Q: What does r²SCAN with the gap of HSE06, with independent particles give for NaLiYScSeS3 [R3m]?
A: The film k at 193 nm is 1.19 and the film refractive index at 193 nm is 2.23.